{"compound": "monoclinic Y2Al3Si2", "space_group": "C2/m", "system": "Ta_Y, 1 out of 8", "method": "HISS", "D(E) averaged from about 0.4 eV below to about 0.4 eV above EF [states/eV per atom]": 0.216}
{"compound": "monoclinic SrPt3P", "space_group": "C2/m", "method": "DFT-r2SCAN", "remark": "doubtful: the cell's symmetry or starting geometry may have kept it from a lower structure", "D(E) averaged from about 0.4 eV below to about 0.4 eV above EF [states/eV per atom]": 0.383}
{"compound": "tetragonal CaZnIn5", "space_group": "P4/mmm", "system": "Pb_In (12-fold site), 1 out of 20", "method": "DFT-HSE06", "D(E) averaged from about 0.4 eV below to about 0.4 eV above EF [states/eV per atom]": 0.356}
{"compound": "Ti2NbRuAl4", "space_group": "Pmmm", "system": "Ta substituting for Nb, 1 in 4", "method": "SOGGA", "D(E) averaged from about 0.4 eV below to about 0.4 eV above EF [states/eV per atom]": 0.648}
{"compound": "tetragonal Ti4RuNi3", "space_group": "P4/mmm", "method": "SOGGA", "D(E) averaged from about 0.4 eV below to about 0.4 eV above EF [states/eV per atom]": 1.208}
{"compound": "C15 NbCr2", "system": "Na_Cr, 1 out of 16", "method": "vdW-DF2", "D(E) averaged from about 0.4 eV below to about 0.4 eV above EF [states/eV per atom]": 1.068}
{"compound": "tetragonal Sc3Zn2In", "space_group": "P4/mmm", "system": "W_Sc (8-fold site), 1 out of 12", "method": "DFT-PBEsol", "D(E) averaged from about 0.4 eV below to about 0.4 eV above EF [states/eV per atom]": 0.684}
{"compound": "tetragonal Sr2Fe2OS2F2", "space_group": "I4/mmm", "system": "V_S^0, periodic cell with 36 atoms", "method": "DFT-PBEsol", "D(E) averaged from about 0.4 eV below to about 0.4 eV above EF [states/eV per atom]": 0.381, "DOS spin polarization near EF [%]": -48.79, "maximum local spin moment [Bohr magnetons]": 3.135}
{"compound": "monoclinic V2FeS4", "space_group": "Pm", "method": "DFT-r2SCAN", "D(E) averaged from about 0.4 eV below to about 0.4 eV above EF [states/eV per atom]": 0.553}
{"compound": "trigonal Ga2AlN2As", "space_group": "P3m1", "system": "Zn_Al (3-fold site), 1 out of 6", "method": "DFT-r2SCAN", "D(E) averaged from about 0.4 eV below to about 0.4 eV above EF [states/eV per atom]": 0.073}
{"compound": "tetragonal TbFe4Al8", "space_group": "I4/mmm", "system": "H_i^0, periodic cell with 26 atoms", "method": "HLE17", "D(E) averaged from about 0.4 eV below to about 0.4 eV above EF [states/eV per atom]": 0.605, "DOS spin polarization near EF [%]": -52.10, "net spin magnetic moment per cell [Bohr magnetons]": 25.95, "maximum local spin moment [Bohr magnetons]": 5.298}
{"compound": "rhombohedral Ba3SrAs", "space_group": "R-3m", "system": "Rb_Ba, 1 out of 21", "method": "DFT-PBEsol", "D(E) averaged from about 0.4 eV below to about 0.4 eV above EF [states/eV per atom]": 1.183}
{"compound": "tetragonal LaCu4AsP2", "space_group": "P4/nmm", "system": "V_As^0, periodic cell with 32 atoms", "method": "DFT-r2SCAN", "D(E) averaged from about 0.4 eV below to about 0.4 eV above EF [states/eV per atom]": 0.203}
{"compound": "tetragonal Sc2TiNbGe2", "space_group": "P-4m2", "method": "MS2", "D(E) averaged from about 0.4 eV below to about 0.4 eV above EF [states/eV per atom]": 0.711}
{"compound": "Ta2WMo5N8", "space_group": "P3m1", "system": "P substituting for N (site 3 of 8), 12.5% P", "method": "optB88-vdW", "D(E) averaged from about 0.4 eV below to about 0.4 eV above EF [states/eV per atom]": 0.418}
{"compound": "Hf3TaS2Se6", "space_group": "P2/m", "system": "neutral Hf vacancy (next to 4 S and 2 Se), 36-atom cell", "method": "rVV10", "remark": "doubtful: the cell, or its vacuum, may be too small for this result", "D(E) averaged from about 0.4 eV below to about 0.4 eV above EF [states/eV per atom]": 0.195}
{"compound": "6R-TaS2", "space_group": "R3m", "system": "As_Ta (site 2 of 2), 1 out of 8", "method": "r²SCAN+D3(BJ)", "D(E) averaged from about 0.4 eV below to about 0.4 eV above EF [states/eV per atom]": 0.323}
{"compound": "tetragonal Pt9CuSn2", "space_group": "P4/mmm", "system": "Au_Pt (site 4 of 4), 1 out of 18", "method": "rev-vdW-DF2", "D(E) averaged from about 0.4 eV below to about 0.4 eV above EF [states/eV per atom]": 0.720}
{"compound": "orthorhombic Si3C4", "space_group": "Imm2", "system": "Ga_Si (site 6 of 6), doped with 8.33% gallium", "method": "BEEF-vdW", "D(E) averaged from about 0.4 eV below to about 0.4 eV above EF [states/eV per atom]": 0.075}
{"compound": "trigonal VSnS3Te", "space_group": "P3m1", "system": "S_i^0, periodic cell with 24 atoms", "method": "MGGAC", "D(E) averaged from about 0.4 eV below to about 0.4 eV above EF [states/eV per atom]": 0.201, "DOS spin polarization near EF [%]": 29.48, "net spin magnetic moment per cell [Bohr magnetons]": 7.812, "maximum local spin moment [Bohr magnetons]": 2.105}
{"compound": "monoclinic Y3Ni8Ag", "space_group": "Cm", "method": "DFT-PBEsol", "remark": "doubtful: it relaxed to a cell whose proportions differ from the given one's by over 8%", "D(E) averaged from about 0.4 eV below to about 0.4 eV above EF [states/eV per atom]": 0.843}
{"compound": "Ti2S3", "space_group": "P-31c", "system": "neutral Ti vacancy (site 1 of 3), 40-atom cell", "method": "DFT-r2SCAN", "D(E) averaged from about 0.4 eV below to about 0.4 eV above EF [states/eV per atom]": 0.516}
{"compound": "Hf4PtAu7Al4", "space_group": "Imm2", "system": "close pair", "method": "r²SCAN-L", "D(E) averaged from about 0.4 eV below to about 0.4 eV above EF [states/eV per atom]": 0.290}
{"compound": "rhombohedral YPt4GaAl2", "space_group": "R-3m", "method": "rev-vdW-DF2", "D(E) averaged from about 0.4 eV below to about 0.4 eV above EF [states/eV per atom]": 0.256}